- Sr₃Ni₂As₃ (Cmcm, #63): DFT-r2SCAN mean interband ε2 from 800 to 2500 nm 12